Computed values

Task: estimate the PBEsol result for Au3Ir [#221].
Answer: resistivity at 300 K 14.0 μΩ cm

Q: What does r2SCAN give for Sr2Ir [Fm-3m]?
A: The resistivity at 300 K is 41.8 μΩ cm.

Q: What does r2SCAN give for YTiHfIr2 [I-4m2] (on the lattice of YTiNbIr2)?
A: The resistivity at 300 K is 43.7 μΩ cm.

Task: estimate the PBEsol result for CuSr2Ba [#99].
Answer: resistivity at 300 K 47.1 μΩ cm

Q: What does PBEsol give for WTa5 [#65]?
A: The resistivity at 300 K is 13.8 μΩ cm.

Task: estimate the r2SCAN result for ZnRhIrTa [#119].
Answer: resistivity at 300 K 11.7 μΩ cm

Q: What does r2SCAN give for Ti2MgB6 [#191]?
A: The resistivity at 300 K is 10.8 μΩ cm.

Q: What does PBEsol give for Ta4WMoRu2 [Amm2]?
A: The resistivity at 300 K is 12.4 μΩ cm.

Q: What does PBEsol give for AgAu5 [#123]?
A: The resistivity at 300 K is 2.6 μΩ cm.

Q: What does PBEsol give for Mo5Ti [#12]?
A: The resistivity at 300 K is 6.6 μΩ cm.

Task: estimate the PBEsol result for Ti4CN3 [#139].
Answer: resistivity at 300 K 15.0 μΩ cm

Q: What does PBEsol give for AuSrBaGe [#160] (cell parameters taken from BaSrCuGe)?
A: The resistivity at 300 K is 74.5 μΩ cm.

Q: What does PBEsol give for TiP4 [#12]?
A: The resistivity at 300 K is 23.7 μΩ cm.

Q: What does PBEsol give for NiTiSi4 [#123]?
A: The resistivity at 300 K is 15.1 μΩ cm.

Task: estimate the PBEsol result for Sn2Au2InAg [#160].
Answer: resistivity at 300 K 12.9 μΩ cm

Task: estimate the r2SCAN result for InTaTiC [#186] (cell parameters taken from TiVInC).
Answer: resistivity at 300 K 18.4 μΩ cm